Computed values

* TlCu4S3 (space group P4/mmm, No. 123), neutral Cu vacancy: r2SCAN meta-GGA vacancy-induced change in total magnetic moment 0.00 Bohr magnetons
* PbBi2S4 (space group Pnma, No. 62), neutral Bi vacancy: r²SCAN+rVV10 vacancy-induced change in total magnetic moment 1 Bohr magnetons
* Cs12Ag5CuSnTa5Te20Se4 (space group F222, No. 22), neutral Ag vacancy: r²SCAN+rVV10 vacancy-induced change in total magnetic moment 0.74 Bohr magnetons
* Ca9Ge2S8 (space group Cm, No. 8), neutral S vacancy: r2SCAN meta-GGA vacancy-induced change in total magnetic moment 0.00 Bohr magnetons
* Ca2Ge3O8 (space group C2/m, No. 12), neutral O vacancy: r2SCAN meta-GGA vacancy-induced change in total magnetic moment 0.00 Bohr magnetons
* KGaAl2Te4 (space group C2/c, No. 15), neutral Ga vacancy: r2SCAN meta-GGA vacancy-induced change in total magnetic moment 1 Bohr magnetons